DFT results

Within PBEsol, alpha-NaOH (Cmcm) (+3% biaxial strain in the (001) plane) is found to have an energy relative to the unstrained structure of 3.323 meV/atom and an average in-plane stress (σ$_{xx}$ + σ$_{yy}$)/2 (tensile > 0) of 1.763 GPa.
Mg$_2$HgIn$_2$Pb (Pm) ((010) in-plane biaxial strain of -2%) was studied in PBEsol (remark: doubtful), where its energy relative to the unstrained structure equals 4.693 meV/atom.